DFT results

tetragonal Cu2SiO3 (space group P-42m, tetragonal), (110) slab
functional: DFT-r2SCAN
remark: may be polar
surface energy: 0.95 J/m²

GaP2O2N3 (space group Pbam)
functional: DFT-r2SCAN
theoretical density: 4.23 g/cm3
energy above the lowest-energy combination of other phases: 75 meV/atom
cohesive energy per atom: 4.82 eV per atom

Nb2MoCN2 (space group Amm2)
functional: DFT-r2SCAN
bulk modulus K: 300 GPa

cubic CeTh7O16 (space group Fm-3m, cubic)
functional: DD-r2SCANH with spin-orbit coupling
calculated bandgap: 4.02 eV

La2AgCuO2Se2 (space group Pccm)
functional: DFT-HSE06
net magnetic moment μ: 0.00 μB per atom

zinc-blende cobalt mononitride, (111) slab
functional: DFT-r2SCAN
surface energy: 1.40 J/m²

monoclinic Hg3Cd8TcTe8Se4 (space group Cm, monoclinic), (130) slab
functional: r2SCAN+rVV10
surface energy: 0.34 J/m²

monoclinic Na4(BH4)3Br (space group P2/c, monoclinic)
functional: r2SCAN+rVV10
bulk modulus K: 24 GPa

Nb6W5Pd (space group P4/mmm)
functional: DFT-r2SCAN
net magnetic moment μ: 0.00 μB per atom

tetragonal Cu2BeSnS4 (space group I-4, tetragonal)
functional: DFT-HSE06
calculated minimum direct energy gap: 1.87 eV
calculated band gap with SOC: 1.87 eV
theoretical density: 4.28 g/cm3
energy above the lowest-energy combination of other phases: -6 meV/atom

VMo2Si6 (space group Immm), (211) surface
functional: DFT-r2SCAN
workfunction: 4.20 eV

tetragonal PbCeTh2O8 (space group P4/mmm, tetragonal)
functional: DFT-r2SCAN
average volume per atom: 14.0 A^3/atom

tetragonal Sr2ZnSnN2 (space group P4mm, tetragonal)
functional: DFT-r2SCAN
formation energy: -0.59 eV per atom

monoclinic La2RuVO6 (space group P2_1/c, monoclinic)
functional: DFT-r2SCAN
theoretical density: 7.16 g/cm3
energy above the lowest-energy combination of other phases: 143 meV/atom
cohesive energy per atom: 6.44 eV per atom

trigonal In2SeS (space group P3m1, trigonal)
functional: r2SCAN+rVV10
sliding barrier ΔE_slide: 1.80 meV Å⁻²
interlayer sliding barrier (at the harder gap if there are two): 1.80 meV Å⁻²

spinel HgAl2S4
functional: an optimally tuned hybrid with spin-orbit coupling
calculated bandgap: 2.78 eV

clathrate-I germanium
functional: DFT-r2SCAN
formation energy: 0.05 eV per atom

cubic Si31C (space group I-43m, cubic)
functional: DFT-r2SCAN
average volume per atom: 19.4 A^3/atom

monoclinic NdSm2Ta3O12 (space group P2_1/c, monoclinic)
functional: DFT-r2SCAN
electronic dielectric constant: 4.65
lowest zone-centre optical mode frequency: 45 cm⁻¹
highest phonon frequency at Γ with the non-analytical term correction: 863 cm⁻¹

MnFeAl4 (space group P4/mmm), (110) surface
functional: DFT-r2SCAN
surface energy: 1.47 J/m²

orthorhombic TaNi4Pb (space group Cmcm, orthorhombic)
functional: DFT-r2SCAN
average volume per atom: 15.5 A^3/atom

tetragonal Be2Si3CN4 (space group P-4m2, tetragonal)
functional: DFT-r2SCAN
remark: no self-trapped carrier was found
E_ST(h⁺): 0.00 eV

monoclinic CaLu2ZrTe6 (space group C2/m, monoclinic)
functional: r2SCAN+rVV10
formation energy: -1.45 eV per atom

C36 TaZn2 (space group P6_3/mmc, hexagonal), (11-20) slab
functional: BEEF-vdW, on RPBE's structures
BEEF-vdW-computed energy of adsorption for OH: -2.03 eV
adsorption energy ΔE_Cl calculated with the BEEF-vdW functional: -2.43 eV
ΔΔE_ads(Cl − OH) from DFT with BEEF-vdW: -0.40 eV